Computed values

[GGA-PBEsol] MnRu2Zn (Fm-3m, no. 225) (remark: not the ground state): magnetic moment per atom = 0.51 μ_B/atom